## clean Cu(111) vs. SiOCH modelled as methylated a-SiO2 with 2.8 Si-CH3/nm² and 1.4 OH/nm², initial uptake of bis(ethylcyclopentadienyl)ruthenium after the inhibitor butylphosphonic acid (100 Pa; a layer with a one-molecule gap in each cell wherever it stays, which leaves SiOCH with none), precursor at 10 Pa
transition-state theory on optB88-vdW//r2SCAN+rVV10 (no better than guessing on published processes) results
remark: r2SCAN+rVV10 missed its lab check on sticking probabilities; first steps on ideal surfaces, not a film's selectivity; one patch of a glass that a learned potential made; the limits are for a further step that takes 1 s or no time; the slab may have a lower form; this approach missed its lab check on selectivity; uptake on Cu(111) is rough; uptake on SiOCH may be too high
lower limit of log_10[R_uptake(Cu(111))/R_uptake(SiOCH)] at 150 °C: -14.4
upper bound for the uptake rate on Cu(111) relative to that on SiOCH, as log10, at 150 °C: -10.7